DFT results

crystal & system & theory & result \\
\hline
Ca/Hf co-doped rocksalt Al$_{0.67}$Sc$_{0.33}$N with 4.17% Ca and 4.17% Hf on the cation sites & σ = 0, single SQS configuration, Al$_{28}$Sc$_{16}$Hf$_{2}$Ca$_{2}$N$_{48}$ & r²SCAN+rVV10 & average AIM (Bader) charge of Al 2.52 e; average AIM (Bader) charge of Sc 1.89 e; average AIM (Bader) charge of Ca 1.36 e; average AIM (Bader) charge of Hf 2.41 e; average AIM (Bader) charge of N -2.25 e \\
AlN with dual cation substitution by Ca (16.7%) and Ge (16.7%) in the layered-hexagonal (h-BN-type) phase, layers held planar & σ = 0, single SQS configuration, Al$_{32}$Ca$_{8}$Ge$_{8}$N$_{48}$ & r²SCAN+rVV10 & average AIM (Bader) charge of Al 2.50 e; average AIM (Bader) charge of Ca 1.40 e; average AIM (Bader) charge of Ge 2.05 e; average AIM (Bader) charge of N -2.25 e \\
AlN with dual cation substitution by Ca (8.33%) and Hf (8.33%) in the layered-hexagonal (h-BN-type) phase, layers held planar & Al$_{40}$Ca$_{4}$Hf$_{4}$N$_{48}$ SQS supercell, one configuration, coherent with wurtzite (0001) at 0% biaxial strain & r²SCAN+rVV10 & average AIM (Bader) charge of Al 2.52 e; average AIM (Bader) charge of Ca 1.35 e; average AIM (Bader) charge of Hf 2.34 e; average AIM (Bader) charge of N -2.40 e \\
Al$_{0.75}$Sc$_{0.25}$N with dual cation substitution by Zn (8.33%) and Zr (8.33%) in the layered-hexagonal (h-BN-type) phase, layers held planar & σ = 0, single SQS configuration, Al$_{28}$Sc$_{12}$Zr$_{4}$Zn$_{4}$N$_{48}$ & r²SCAN+rVV10 & average AIM (Bader) charge of Al 2.51 e; average AIM (Bader) charge of Zr 2.32 e; average AIM (Bader) charge of Sc 1.89 e; average AIM (Bader) charge of Zn 1.11 e; average AIM (Bader) charge of N -2.22 e \\
Sr-Hf codoped zincblende AlN with 16.7% and 16.7% of the cations replaced, respectively & σ = 0, single SQS configuration, Al$_{32}$Sr$_{8}$Hf$_{8}$N$_{48}$ & r²SCAN+rVV10 & average AIM (Bader) charge of Al 2.47 e; average AIM (Bader) charge of Hf 2.28 e; average AIM (Bader) charge of Sr 1.42 e; average AIM (Bader) charge of N -2.27 e \\
layered hexagonal (held flat) Al0.75Sc0.25N with Mg on 2.08% of the cation sites and Si on 2.08% of the cation sites & stress-free, one quasi-random Al34Sc12SiMgN48 cell & r²SCAN+rVV10 & average AIM (Bader) charge of Al 2.52 e; average AIM (Bader) charge of Sc 1.88 e; average AIM (Bader) charge of Mg 1.70 e; average AIM (Bader) charge of Si 3.14 e; average AIM (Bader) charge of N -2.35 e \\
AlN:Zr with compensating cation vacancies, layered hexagonal with the layers fixed flat, cation-site fractions 6.25% Zr and 2.08% vacant & Al$_{44}$Zr$_{3}$N$_{48}$ SQS supercell, one configuration, coherent with wurtzite (0001) at +2% biaxial strain & r²SCAN+rVV10 & average AIM (Bader) charge of Al 2.53 e; average AIM (Bader) charge of Zr 2.32 e; average AIM (Bader) charge of N -2.46 e \\